First-principles data

Compound & Symmetry & Case & Functional & Result \\
\hline
BaMnP₂S₈(101̄0) slab & P3̄ & 10.0 Å thick film & PBEsol+DMFT & highest long-lived on-site d-electron moment in the paramagnetic (PM) phase 3.721 μ_B; maximum equal-time d-shell moment 3.888 μ_B \\
Heusler MnCo2Si & Fm-3m & Hf substituting for Co, 1 in 16 & PBEsol+DMFT & highest long-lived on-site d-electron moment in the paramagnetic (PM) phase 3.301 μ_B; maximum equal-time d-shell moment 3.502 μ_B \\
L10 MnPd & - & Mg dopant on a Mn site (Mg_Mn), substitution level 1/16 & PBEsol+DMFT & highest long-lived on-site d-electron moment in the paramagnetic (PM) phase 3.987 μ_B; maximum equal-time d-shell moment 4.067 μ_B \\
Co₂Al(1 0 0) slab & Cmmm & 6.0 Å thick film & PBEsol+DMFT & highest long-lived on-site d-electron moment in the paramagnetic (PM) phase 1.337 μ_B; maximum equal-time d-shell moment 1.776 μ_B; mass enhancement factor 2.859 \\